[r2SCAN ΔSCF on r2SCAN+rVV10 geometries] OH-terminated amorphous SiO2 (4.1 OH nm⁻²), O atom (in C7H8OSi; bonded to C and Si; accepting an H bond from O) of the adsorbed product of the step O-H* + O-SiPh(OMe)2* → (O)2SiPh(OMe)* + MeOH (earlier: SiPh(OMe)3 binds at O-H and loses OMe as MeOH), θ = 0.69 nm⁻² (remark: its lab check passed, but had no case like this; one small patch, and a learned potential made the glass; the surface is metastable, as it has a lower form; the product may have lower forms): core-level O 1s binding energy (from the vacuum level of the adsorbate-free surface, calibrated to one measured line) = 538.36 eV, core-level O 1s binding-energy shift (relative to the substrate's own line) = 0.15 eV, initial-state part of the O 1s shift (relative to the substrate's own line) = 0.17 eV, final-state (screening) part of the O 1s shift (relative to the substrate's own line) = -0.02 eV
[PBEsol ΔSCF on r2SCAN+rVV10 geometries] OH-terminated amorphous HfO2 (6.7 OH nm⁻²), O atom (bonded to H and O, and to Hf of the surface; donating an H bond to O) of intact adsorbed H2O2, θ = 0.84 nm⁻² (remark: its lab check passed, but had no case like this; one small patch, and a learned potential made the glass; less sure, as electrons probably drifted into a level that the hole pulls down): core-level O 1s binding energy (from the vacuum level of the adsorbate-free surface, calibrated to one measured line) = 538.23 eV, core-level O 1s binding-energy shift (relative to the substrate's own line) = 3.72 eV
[r2SCAN ΔSCF on r2SCAN+rVV10 geometries] hydroxylated alpha-phase Al2O3 (0001) with 15.3 × 10¹⁴ bridging OH groups per cm², O atom (in C2H6AlO3; bonded to 2 O) of the adsorbed product of the step O-AlMe2* + O3 → O-AlMe(OOOMe)* (earlier: AlMe3 monomer binds at O-H and loses Me as CH4), θ = 0.73 nm⁻² (remark: its lab check passed, but had no case like this; the product may have lower forms; less sure, as electrons probably drifted into a level that the hole pulls down): core-level O 1s binding energy (from the vacuum level of the adsorbate-free surface, calibrated to one measured line) = 538.51 eV, core-level O 1s binding-energy shift (relative to the substrate's own line) = 4.27 eV, final-state (screening) part of the O 1s shift (relative to the substrate's own line) = 0.20 eV